| crystal | space group | system | theory | remark | result |
|---|---|---|---|---|---|
| NbAlC | P4/nmm | - | r2SCAN+rVV10 | - | volume per atom 13.0 Å³ per atom |
| VRh (1 1 0) surface | P4/mmm | 21.0 Å slab | DFT (PBEsol) | - | vacuum work function 4.68 eV |
| Zr5Al2Sb | Fmmm | Sn substituting for Sb, 1 in 4 | DFT (r2SCAN) | - | cell parameter a 10.39 Å; b 10.40 Å; length of lattice vector c 12.58 Å; ⟨dNN⟩ (dopant site, 10-fold coordination) 3.053 Å; lattice volume change on a per-atom basis 0.219 % |
| Ca4Co3NiO4 | Fmmm | - | DFT (PBEsol) | - | net spin moment 0.25 μB/atom |
| CdInSbSe | - | thin film exposing the (11-20) face, thickness ≈ 9 Å, indices referred to the ordered cell | hybrid DFT (HSE06) | - | theoretical electronic band gap 1.79 eV |
| SrMg3ZnO5 | Cm | - | DFT (r2SCAN) | - | conduction-band effective mass 0.37 mₑ |
| PdAu4Ag4 (0 0 1) surface | I4/mmm | 8.0 Å slab | HSEsol | doubtful: the k-mesh, or the interpolation on it, may be too coarse | electronic DOS in a window of about ±0.2 eV centered on the Fermi energy 0.243 states/eV per atom |
| Nb6FeSn2 | P31m | neutral antisite tin on the niobium sublattice (14-fold site), 27-atom cell, μi = μi(pure element) | r2SCAN+SOC | doubtful: it includes the strain energy of another functional's geometry | energy of formation 0.57 eV |
| Cs2VF4 | I4/mmm | (001) surface, 14.6 Å film | r2SCAN+D3(BJ)-ATM | not the ground state | net spin moment 0.43 μB/atom |
| CaRuGa2 | R-3m | ruthenium-site cobalt, substitution level 1/8 | r2SCAN+SOC | - | electronic DOS in a window of about ±0.4 eV centered on the Fermi energy 0.457 states/eV per atom |
| HfAg7Au | Imm2 | - | MACE-MPA-0 (machine-learned potential) | - | ΔEf -0.01 eV/atom |
| SnSi3C (0 1 0) surface | Imm2 | 5.6 Å slab | DFT (r2SCAN) | - | surface energy per unit area 1.34 J m-2 |
| ZnMnSiO5 | P-1 | neutral oxygen vacancy (site 5 of 5), 32-atom cell, μi = μi(pure element) | DFT (PBEsol) | not the ground state | energy of formation 3.24 eV |
| NiAs-type TiS | - | sulfur-site fluorine, substitution level 1/18 | DFT-LDA | - | electronic DOS in a window of about ±0.4 eV centered on the Fermi energy 0.716 states/eV per atom |
| BaMnP | P4/nmm | - | DFT (PBEsol) | - | ΔEf -0.78 eV/atom |
| HfNi2As2 | P-3m1 | neutral antisite hafnium on the nickel sublattice, calculated in a cell of 30 atoms | OFR2 | - | electronic DOS in a window of about ±0.4 eV centered on the Fermi energy 0.497 states/eV per atom |